Simulation summary

## PdPtNi2GeTi in P4mm
HSE results
remark: doubtful: it includes the strain energy of another functional's geometry
energy of mixing from Pd2Ni2GeTi and Pt2Ni2GeTi in the P4mm structure: 23.01 meV/atom